Compound	Symmetry	System	Theory	Remark	Result
unpassivated, adsorbate-free Si(001) surface, 2×1	-	reaction PH3(g) → PH2* + H* (dissociative adsorption) at neighbouring atoms of two dimers in one row (bare Si and bare Si), 2.36 nm² surface cell	rev-vdW-DF2//r²SCAN+rVV10	not checked against measurements; the path was followed in a higher electronic state	ΔE_rxn from the separated reactants to the product -1.84 eV
single yttrium atom adsorbed on a suspended InSe monolayer	-	-	r²SCAN+rVV10	such values missed their lab check	(+/2+) charge transition level above the VBM -0.06 eV; (+/2+) charge transition level below the CBM 2.13 eV; ε(+2/+1) vs. vacuum -6.33 eV
the reaction acac* → CH3CCHC(CH3)O* + O* on Al/Rh-terminated RhAl(110)	-	acac: acetylacetonate	RPBE//rev-vdW-DF2	-	barrier height from the adsorbed reactant to the transition state 0.47 eV
[Hf(C3H2O4)(OH)3(H2O)]− in water	-	distorted octahedral, singlet, ligand bound by 2 carboxyl O; ligand, in any protonation state: malonate	ωB97M-V/SMD//B3LYP-D4 with no outer waters	-	min. Wiberg BO for Hf–O(carboxyl) 0.46; highest WBI among the bonds from Hf to the ligand's carboxyl O atoms 0.47; lowest Hf–OH Wiberg bond index 0.80; highest Wiberg bond index (WBI) between Hf and a hydroxide ligand 0.84; Wiberg bond order between Hf and coordinated water 0.27
polar orthorhombic (Pca21) ZrO2 with Ta on 6.25% of the cation sites and N on 3.12% of the anion sites	-	stress-free, one quasi-random Zr30Ta2O62N2 cell	r²SCAN	not checked against measurements	lattice parameter a 5.282 Å; lattice constant b 5.061 Å; lattice parameter c 5.093 Å
orthorhombic Pca2₁ HfO2	-	film constrained in plane to the (001) net of the polar phase, biaxially strained by +3%, in its own energetically favored orientation	r²SCAN	not checked against measurements	energy relative to the polar o-phase (Pca2_1) film -23.6 meV per formula unit
alpha-quartz SiO2	P3221	interstitial Ir, charge +1, spin 1, about C2 symmetry, nucleus: Ir with 2 O at 2.08 Å, part of the defect and with the most spin	r²SCAN on HSE06 geometries	-	spin-up minus spin-down electron count in the atom's Voronoi cell 1.667 electrons
a (001) superlattice of perovskite SrTiO3 and CaHfO3	-	1 and 1 cation planes in turn, stress-free, space group Pc	HSE06 on r²SCAN+rVV10 geometries	not checked against measurements	calculated energy band gap 4.34 eV
Mo (110), bare	-	H2 adsorbed, cell footprint 1.12 nm², gas pressure set to 10 Pa	transition-state theory on optB88-vdW//r²SCAN+rVV10	not checked against measurements	log10 of the equilibrium site occupancy (fraction of sites) by the intact molecule at 250 °C, neglecting reactions -6.4
H-covered Si(001)-2×1, with one C atom just under the site	-	reaction Si3H8(g) + H* → SiH3* + Si2H6(g) (exchange with a surface group; the molecule's Si atom gives one of its own H atoms to the leaving group, and takes the surface's) at a surface Si atom, 2.36 nm² surface cell	ωB97M-V//r²SCAN+rVV10 with a CCSD(T) cluster correction	not checked against measurements; a lower path may exist; the saddle covers only part of the step	barrier height referenced to the adsorbed state 2.06 eV; ETS relative to separated reactants 1.46 eV; activation energy of the reverse reaction starting from the adsorbed products 1.96 eV; overall barrier height, largest energy difference between any state and a later, higher one, counting desorption 2.06 eV
the gas-phase ion-pair formation e⁻ + NbI5 → NbI4⁺ + I⁻ + e⁻	-	-	ωB97M-V//ωB97X-D3(BJ)	not checked against measurements	thermochemical threshold at 0 K 5.52 eV
α-Al2O3	R-3c	interstitial W, charge 0, atom: Al with 6 O at 1.82 to 2.04 Å, 4.7 Å from the defect	PBEsol ΔSCF on r²SCAN geometries	such values missed their lab check, which had only other elements	binding-energy shift of the Al 2p photoemission peak from its position in the defect-free material 0.34 eV
amorphous mixed oxide of indium, gallium and zinc in the atomic proportions 1:1:2	-	O atom (bonded to 1 In, 1 Ga and 2 Zn at 1.85 to 2.32 Å), melt-quench model no. 4, without defects	r²SCAN with semicore states	such values missed their lab check; a learned potential made the glass; the sign means little, as η is near 1	nuclear quadrupole coupling constant C_Q of ¹⁷O -2.99 MHz
a shorted capacitor of polar (Pca21) Hf0.5Zr0.5O2 (001) between W(110) electrodes	-	8 cation planes thick, ordered alloy, bcc W strained to fit the film, abrupt single-domain model, polarization counted from cubic fluorite, with W in place of all the outermost cations and 1 O added for each outermost cation at its top interface, polarized toward the top interface	spin-polarized r²SCAN+rVV10 on geometries relaxed without spin	the same calculation in HSE06 missed its lab check	Schottky barrier for electrons ΦBn (P away from the contact) 1.59 eV; electron SBH at the interface on the head side of the polarization vector 1.38 eV; hole SBH at the interface on the tail side of the polarization vector 3.03 eV; hole barrier Φh at the interface with positive bound polarization charge 3.24 eV
adsorbed CF2 on an unsupported WS2 monolayer	-	undissociated, 0.72 molecules/nm²	RPBE-D3//r²SCAN+rVV10	not checked against measurements	adsorption energy E_ads (negative = exothermic) -0.13 eV
pair of neutral Cl and Ar atoms in vacuum	-	lowest state found, E(AB) − E(A) − E(B)	scalar-relativistic Hartree-Fock	not checked against measurements	pair interaction energy at an interatomic distance of 1.6 Å 11.05 eV; pair interaction energy at an interatomic distance of 1.8 Å 5.894 eV; pair interaction energy at an interatomic distance of 2 Å 3.138 eV; pair interaction energy at an interatomic distance of 2.2 Å 1.667 eV; pair interaction energy at an interatomic distance of 2.4 Å 0.878 eV; pair interaction energy at an interatomic distance of 2.6 Å 0.457 eV